DFT results

1. silicon vacancy at the palladium-terminated (11-20) face of Pd2Si in the Fe2P structure, most stable termination, unreconstructed: r²SCAN (remark: not checked against measurements; its lowest form is Pd vacancy plus Pd on Si's site; the vibrations may not be converged with the k-points; a lower path may exist; this ideal face wouldn't be stable in equilibrium; the crystal distorts easily, so it may depend on the cell; may be far off, as the crystal is nearly unstable) Vineyard attempt frequency (along [001]) 84 THz
2. WSi2(110) surface Si vacancy (C11b, Si/W-terminated), ideal, unreconstructed surface: r²SCAN (remark: not checked against measurements; this ideal face wouldn't be stable in equilibrium) Vineyard attempt frequency (across [-110]) 9.4 THz, magnitude of the saddle's imaginary frequency (across [-110]) 1.3 THz